Computed values

Q: What does transition-state theory on rev-vdW-DF2//r²SCAN+rVV10 give for (1-ethyl-1,4-cyclohexadiene)(ethylbenzene)ruthenium adsorbed on bare Ru(0001) slab (in-plane cell area 1.01 nm²) (remark: this method missed its lab check on desorption; crowded by its periodic images; the adsorbed molecule has a nearly broken bond)?
A: The molecular desorption activation energy from the local Arrhenius slope at 250 °C is 2.93 eV, the log10 of the first-order rate constant for molecular desorption in s⁻¹ at 150 °C is -16.3, the log10 of the first-order rate constant for molecular desorption in s⁻¹ at 250 °C is -9.6, the log10 of the first-order rate constant for molecular desorption in s⁻¹ at 350 °C is -5.1 and the log10 of the first-order rate constant for molecular desorption in s⁻¹ at 450 °C is -1.9.

Task: estimate the transition-state theory on r²SCAN+rVV10 result for H2 adsorbed on a full inhibitor layer of trichloro(propyl)silane (bound by Si(nPr)Cl3 + H* → SiC3H7Cl2* + HCl; 2.7 per nm²) on a-Al$_{2}$O$_{3}$ (7.2 OH/nm²) (in-plane cell area 1.11 nm²) (remark: this method missed its lab check on layers' densities and losses; one patch of a glass that a learned potential made; the slab has a lower form).
Answer: molecular desorption activation energy from the local Arrhenius slope at 250 °C 0.03 eV, log10 of the pre-exponential factor for molecular desorption in s⁻¹ at 250 °C 12.7, log10 of the first-order rate constant for molecular desorption in s⁻¹ at 150 °C 12.3, log10 of the first-order rate constant for molecular desorption in s⁻¹ at 250 °C 12.4, log10 of the first-order rate constant for molecular desorption in s⁻¹ at 350 °C 12.5 and log10 of the first-order rate constant for molecular desorption in s⁻¹ at 450 °C 12.5

Q: What does transition-state theory on optB88-vdW//r²SCAN+rVV10 give for bis(cyclopentadienyl)cobalt adsorbed on a full inhibitor layer of bis(dimethylamino)dimethylsilane (bound by SiMe2(NMe2)2 + H* → SiC4H12N* + C2H7N; 2.1 per nm²), less one molecule per cell, on a-SiO$_{2}$ (4.1 OH/nm²) (in-plane cell area 1.45 nm²) (remark: not checked against measurements; one patch of a glass that a learned potential made; the reference layer relaxed to a lower form; the slab has a lower form; with estimated vibrations)?
A: The molecular desorption activation energy from the local Arrhenius slope at 250 °C is 0.82 eV, the log10 of the first-order rate constant for molecular desorption in s⁻¹ at 150 °C is 6.3, the log10 of the first-order rate constant for molecular desorption in s⁻¹ at 250 °C is 8.2 and the log10 of the first-order rate constant for molecular desorption in s⁻¹ at 350 °C is 9.5.

Q: What does transition-state theory on optB88-vdW//r²SCAN+rVV10 give for tetrakis(dimethylamido)molybdenum adsorbed on pristine TiN(100) (in-plane cell area 1.16 nm²) (remark: not checked against measurements; crowded by its periodic images)?
A: The molecular desorption activation energy from the local Arrhenius slope at 250 °C is 2.73 eV, the log10 of the first-order rate constant for molecular desorption in s⁻¹ at 150 °C is -10.1, the log10 of the first-order rate constant for molecular desorption in s⁻¹ at 250 °C is -3.9, the log10 of the first-order rate constant for molecular desorption in s⁻¹ at 350 °C is 0.3 and the log10 of the first-order rate constant for molecular desorption in s⁻¹ at 450 °C is 3.3.

Task: estimate the transition-state theory on r²SCAN+rVV10 result for (1-ethyl-1,4-cyclohexadiene)(ethylbenzene)ruthenium adsorbed on a full inhibitor layer of acetylacetone (enol) (bound by Hacac + NH2* → C5H7O2* + NH3; 3.4 per nm²), less one molecule per cell, on a-Si$_{3}$N$_{4}$ surface bearing 4.3 NH$_{2}$ groups and 4.3 NH groups per nm² (in-plane cell area 1.16 nm²) (remark: not checked against measurements; one patch of a glass that a learned potential made; the slab has a lower form; with estimated vibrations).
Answer: molecular desorption activation energy from the local Arrhenius slope at 250 °C 0.74 eV, log10 of the pre-exponential factor for molecular desorption in s⁻¹ at 250 °C 19.1, log10 of the first-order rate constant for molecular desorption in s⁻¹ at 150 °C 10.3, log10 of the first-order rate constant for molecular desorption in s⁻¹ at 250 °C 12.0 and log10 of the first-order rate constant for molecular desorption in s⁻¹ at 350 °C 13.1

Q: What does transition-state theory on ωB97M-V//r²SCAN+rVV10 give for H2O adsorbed on a full inhibitor layer of (dimethylamino)trimethylsilane (bound by SiMe3(NMe2) + H* → SiC3H9* + C2H7N; 2.5 per nm²) on a-HfO$_{2}$ (6.7 OH/nm²) (in-plane cell area 1.19 nm²) (remark: r2SCAN+rVV10 missed its lab check on layers' densities and losses; one patch of a glass that a learned potential made)?
A: The molecular desorption activation energy from the local Arrhenius slope at 250 °C is 0.92 eV, the log10 of the first-order rate constant for molecular desorption in s⁻¹ at 150 °C is 5.6, the log10 of the first-order rate constant for molecular desorption in s⁻¹ at 250 °C is 7.7, the log10 of the first-order rate constant for molecular desorption in s⁻¹ at 350 °C is 9.1 and the log10 of the first-order rate constant for molecular desorption in s⁻¹ at 450 °C is 10.1.

Q: What does transition-state theory on r²SCAN+rVV10 give for tetrakis(dimethylamido)hafnium adsorbed on a full inhibitor layer of pyridine (bound by pyridine → C5H4N* + ½ H2; 4.7 per nm²), less one molecule per cell, on bare W(110) slab (in-plane cell area 1.48 nm²) (remark: not checked against measurements; with estimated vibrations)?
A: The molecular desorption activation energy from the local Arrhenius slope at 250 °C is 1.04 eV, the log10 of the pre-exponential factor for molecular desorption in s⁻¹ at 250 °C is 19.1, the log10 of the first-order rate constant for molecular desorption in s⁻¹ at 150 °C is 6.7, the log10 of the first-order rate constant for molecular desorption in s⁻¹ at 250 °C is 9.1 and the log10 of the first-order rate constant for molecular desorption in s⁻¹ at 350 °C is 10.7.

Q: What does transition-state theory on r²SCAN+rVV10 give for bis(cyclopentadienyl)dihydridomolybdenum adsorbed on a full inhibitor layer of aniline (bound by aniline → C6H6N* + ½ H2; 2.6 per nm²) on bare Mo(110) slab (in-plane cell area 1.54 nm²) (remark: not checked against measurements; with estimated vibrations)?
A: The molecular desorption activation energy from the local Arrhenius slope at 250 °C is 0.66 eV, the log10 of the pre-exponential factor for molecular desorption in s⁻¹ at 250 °C is 17.0, the log10 of the first-order rate constant for molecular desorption in s⁻¹ at 150 °C is 9.1, the log10 of the first-order rate constant for molecular desorption in s⁻¹ at 250 °C is 10.7 and the log10 of the first-order rate constant for molecular desorption in s⁻¹ at 350 °C is 11.7.

Task: estimate the transition-state theory on rev-vdW-DF2//r²SCAN+rVV10 result for (cyclopentadienyl)tris(dimethylamido)hafnium adsorbed on a full inhibitor layer of pivalic acid (bound by tBuCOOH → C5H9O2* + ½ H2; 3.4 per nm²), less one molecule per cell, on bare Cu(111) slab (in-plane cell area 1.48 nm²) (remark: not checked against measurements; the inhibitors move aside, over an unknown barrier; with estimated vibrations).
Answer: molecular desorption activation energy from the local Arrhenius slope at 250 °C 0.81 eV, log10 of the first-order rate constant for molecular desorption in s⁻¹ at 150 °C 9.4, log10 of the first-order rate constant for molecular desorption in s⁻¹ at 250 °C 11.3 and log10 of the first-order rate constant for molecular desorption in s⁻¹ at 350 °C 12.5

Q: What does transition-state theory on rev-vdW-DF2//r²SCAN+rVV10 give for ethanol adsorbed on bare Pt(111) (1.07 nm² cell) (remark: this method missed its lab check on desorption; its electronic state is in doubt)?
A: The molecular desorption activation energy from the local Arrhenius slope at 250 °C is 0.55 eV, the log10 of the first-order rate constant for molecular desorption in s⁻¹ at 150 °C is 9.8, the log10 of the first-order rate constant for molecular desorption in s⁻¹ at 250 °C is 11.1, the log10 of the first-order rate constant for molecular desorption in s⁻¹ at 350 °C is 11.9 and the log10 of the first-order rate constant for molecular desorption in s⁻¹ at 450 °C is 12.5.

Q: What does transition-state theory on r²SCAN+rVV10 give for MoCl5 adsorbed on a full inhibitor layer of butanethiol (bound by BuSH + OH* → C4H9S* + H2O; 5.6 per nm²) on Cu$_{2}$O(100) with 5.6×10¹⁴ cm⁻² bridging OH (copper native oxide model) (in-plane cell area 1.43 nm²) (remark: not checked against measurements; the adsorbed precursor is ionized, so this holds only at about one per cell; with estimated vibrations)?
A: The molecular desorption activation energy from the local Arrhenius slope at 400 °C is 0.82 eV, the log10 of the pre-exponential factor for molecular desorption in s⁻¹ at 400 °C is 16.5, the log10 of the first-order rate constant for molecular desorption in s⁻¹ at 250 °C is 8.6, the log10 of the first-order rate constant for molecular desorption in s⁻¹ at 400 °C is 10.4 and the log10 of the first-order rate constant for molecular desorption in s⁻¹ at 550 °C is 11.5.

Q: What does transition-state theory on HSE06-D3(BJ)//r²SCAN+rVV10 give for bis(ethylcyclopentadienyl)ruthenium adsorbed on a full inhibitor layer of (dimethylamino)trimethylsilane (bound by SiMe3(NMe2) + H* → SiC3H9* + C2H7N; 3.4 per nm²), less one molecule per cell, on a-TiO$_{2}$ (4.1 OH/nm²) (in-plane cell area 1.46 nm²) (remark: not checked against measurements; one patch of a glass that a learned potential made; with estimated vibrations)?
A: The molecular desorption activation energy from the local Arrhenius slope at 250 °C is 0.93 eV, the log10 of the first-order rate constant for molecular desorption in s⁻¹ at 150 °C is 7.1, the log10 of the first-order rate constant for molecular desorption in s⁻¹ at 250 °C is 9.3 and the log10 of the first-order rate constant for molecular desorption in s⁻¹ at 350 °C is 10.7.